{"formula": "amorphous SiO₂/HfO₂ interface modified by a layer of molybdenum oxide", "xc": "r2SCAN", "remark": "a learned potential made the glass", "relative energy per cation (crystalline oxide = 0) [eV]": -0.066}